With DFT (PBE), we obtain for the (001) facet of As4CsRu4Y [P4/mmm, tetragonal] a work function of 1.11 eV.
With r2SCAN meta-GGA, we obtain for the (001) facet of BaIr2Sn2 [I4/mmm, tetragonal] a work function of 1.77 eV.
Calculations on the (11-20) surface of AcInSi [P-6m2] with r2SCAN meta-GGA yield a work function of 3.56 eV.
Calculations on the (001) facet of BaGa2Y [Pmmn, orthorhombic] with DFT (PBE) yield a work function of 1.99 eV.
With r2SCAN meta-GGA, we obtain for the (10-10) facet of BaPt5 [P6/mmm, hexagonal] (alternative termination) a work function of 3.00 eV.
Calculations on the (110) surface of B2 LaMg [Pm-3m] with DFT (PBE) yield a work function of 3.21 eV.
Calculations on the (103) facet of Ag2LaSi2 [I4/mmm, tetragonal] with DFT (PBE) yield a work function of 3.84 eV.
With DFT (PBE), we obtain for the (100) facet of AuBaSn3 [I4mm, tetragonal] a work function of 3.64 eV.